DFT results

formula, symmetry, system, method, remark, maximum S²σ/τ at room temperature [×10¹⁰ W/(m K² s)], maximum S²σ/τ at 600 K [×10¹⁰ W/(m K² s)], maximum S²σ/τ at 900 K [×10¹⁰ W/(m K² s)]
MgCdTe2, Pmc21, holes, r²SCAN + spin-orbit coupling, -, 6.4, 17, 29
GaAlF6, "R-3, rhombohedral", electrons as charge carriers, r²SCAN + spin-orbit coupling, -, 3.2, 8.8, 16
Sc2(SeO3)3, P63/m, holes, HSE06 + spin-orbit coupling, "The holes are so heavy that they may hop rather than move in bands, which the calculation assumes", 11, 10, 10
Ag2GeP2, I-42d, electrons, HSE06 + spin-orbit coupling, -, 2.7, 7.0, 12